Computed values

- Nd3N2SeBr [Pnma]: r2SCAN+rVV10 electron band mass 1.10 m₀
- Cs2Pb2NpS6 [C2/m]: r2SCAN+rVV10 b-axis electron effective mass 3.1 m₀, me*[100] 8.1 m₀
- Rb2H7P3O9 [P-1]: DFT (r2SCAN) energy separation between the two highest valence bands 0.00 eV
- BiGaTe3 [P21/m]: r2SCAN+rVV10 E_form -0.21 eV/atom